Calculated properties

Formula, Symmetry, System, Theory, Remark, Result, lab value
Cu₆SiO₈, F4̄3m, -, MS-B86bl, -, highest spin magnetic moment among all atomic sites 0.586 μB, -
Hf₃BN, R3m, -, r2SCAN, -, calculated density 12.32 g/cm³; mean nearest-neighbour distance 2.288 Å; cell parameter a 3.309 Å; cell length c 23.89 Å; average B-site bond length (6 nearest neighbors) 2.331 Å, -
ScAl5N6, P3m1, -3% biaxial strain in the (0001) plane, PBEsol, without LO-TO splitting, top zone-centre optical mode 863 cm⁻¹, -
ScIrGa₂, Cmcm, -, r2SCAN-L, -, cell volume per atom 16.8 A^3/atom, -
ordered Sn₀.₅Ge₀.₂₅Si₀.₂₅, C2/m, -, r2SCAN, -, cell volume per atom 27.6 A^3/atom, -
Al₃W₂V, P4/mmm, same cell size and shape as Ta₃W₂V, PBEsol, -, density of states within about 0.2 eV of the Fermi energy 1.340 states/eV per atom; spin polarization near EF 10.85 %; highest spin magnetic moment among all atomic sites 1.462 μB, -
BeAg2GeS4, I-4, -, PET-MAD-S 1.6 (machine-learned potential), -, elastic tensor component C44 25.46 GPa; νH 0.345; polycrystalline longitudinal elastic wave velocity vl 4.579 km s⁻¹; transverse sound velocity vt of the polycrystalline aggregate 2.229 km s⁻¹; Debye temperature from elastic constants 275.5 K, -
tetragonal SrHfO₃, I4/mcm, "+1.5% equibiaxial strain in (110), other strain components zero", PBEsol, -, static εr 47.7, unstrained SrHfO3 (Pnma): static permittivity = 19 (approximate value)
Li2TlSbO4, I-42m, -, MACE-MPA-0 (machine-learned potential), -, bulk modulus B0 54 GPa, -
Sn4CGe3, Amm2, -, PBEsol, -, heat of formation 0.50 eV/atom, -
Li5Br4F, R-3m, -, PBEsol, -, hole effective mass (harmonic mean over directions) 1.056 m_0, -
ordered Cd₀.₅Zn₀.₅Se, R3m, +1% biaxial strain parallel to (0001), vdW-DF2, -, elastic strain energy 1.397 meV/atom; mean biaxial stress (tension positive) 0.775 GPa, -